First-principles data

compound  symmetry  system  method  remark  result  measured
ordered Cs0.5Na0.5PbBr3  R3  Li_i (q = 0) defect, supercell of 30 atoms  optB86b-vdW  -  net spin magnetic moment per cell 0.994 μ_B; highest spin magnetic moment among all atomic sites 0.488 μ_B  -
ordered Si0.5Ge0.5SSe  P2_1  -  rev-vdW-DF2  -  E_mix (ref. SiSSe and GeSSe, both P21/c) -0.299 meV per atom  -
Bi3Mn2(10-11) surface  R-3c  8.5 Å thick film  PBEsol+DMFT  -  highest long-lived on-site d-electron moment in the paramagnetic (PM) phase 3.928 μ_B; largest unscreened (instantaneous) d-shell local moment 3.998 μ_B  -
Pd4Ag5Sn3  P3m1  In substituting for Sn (next to 6 Ag and 6 Sn), 1 in 12  r2SCAN  -  density of states within about 0.4 eV of the Fermi energy 0.344 states/eV per atom  -
ScFe3  R-3m  -  rev-vdW-DF2  -  density of states within about 0.4 eV of the Fermi energy 1.000 states/eV per atom; near-EF spin polarization -4.62 %; highest spin magnetic moment among all atomic sites 1.773 μ_B  -
Pt3Rh(11-20) surface  R-3m  8.2 Å thick film  HSE12s  doubtful: it includes the strain energy of another functional's geometry  surface energy σ 2.16 J/m²  -
ordered InP0.5As0.5(110) surface  Pmn2_1  8.2 Å thick film  rev-vdW-DF2  -  calculated direct gap Eg,dir 0.858 eV  -
Y7Co2Te2  Imm2  Se substituting for Te (8-fold site), 1 in 6  vdW-DF3-opt2  -  density of states within about 0.4 eV of the Fermi energy 0.923 states/eV per atom  -
GeNSc6Sn  F-43m  -  r2SCAN  -  density 4.530 g/cm3; average nearest-neighbor distance ⟨dNN⟩ 2.395 Å; lattice parameter a 8.865 Å; average nearest-neighbor distance around Sn (CN = 12) 3.134 Å; average nearest-neighbor distance around Ge (CN = 12) 3.134 Å  -
YRh3Sn2  P6mm  -  r2SCAN  -  lattice parameter a 5.679 Å; unit cell dimension c 4.220 Å  -
TiIrPdCu  F-43m  Ni substituting for Ir, 1 in 8  optPBE-vdW  -  density of states within about 0.4 eV of the Fermi energy 0.457 states/eV per atom  -
TaSiC2  Cm  Ga substituting for Si (site 1 of 2), 1 in 12  r2SCAN  -  density of states within about 0.4 eV of the Fermi energy 0.290 states/eV per atom  -
Br2O2Pb4S  C2/m  -  PBEsol  -  vt (polycrystal) 1.384 km s⁻¹; Debye temperature ΘD from the average sound velocity 157.3 K  -
AgAlO2  P63/mmc  As substituting for Al, 25% As  r2SCAN  -  calculated largest gap near EF 1.046 eV; calculated HOMO-LUMO energy gap ΔEHL 1.046 eV  undoped AgAlO2 (orthorhombic β, Pna21): band gap 2.95 eV
CsMg2Cd2As3  P4mm  neutral Cd vacancy, 32-atom cell, from the pure elements  MS1  doubtful: it includes the strain energy of another functional's geometry  E_form 1.71 eV  -
K2NiF4-type O4Sr2V(100) surface  -  7.6 Å thick film  r2SCAN  -  average nearest-neighbor distance ⟨dNN⟩ 2.073 Å; film thickness (nucleus to nucleus) 6.199 Å; minimum interatomic distance 1.797 Å  -